Simulation summary

Task: estimate the RPBE//rev-vdW-DF2 result for the reaction AlH3(N(CH3)3)* → AlH2(N(CH3)3)* + H* on Rh(111) precovered with 2.5 Me-amd per nm² (1.57 nm² cell, Me-amd: N,N'-dimethylacetamidinate) (remark: it may split as it lands).
Answer: E_a from the adsorbed reactant 0.10 eV

Task: estimate the rev-vdW-DF2 result for SiH₃N(CH₃)₂* dissociation to SiH₂N(CH₃)₂* and H* on the Co/Si-terminated CoSi(100) surface at a preadsorbed PF₃ coverage of 4.3 nm⁻² (surface cell area 1.17 nm²) (remark: this method missed its lab check on clean surfaces' barriers; an adsorbed state may be short-lived).
Answer: E_a from the adsorbed reactant 0.16 eV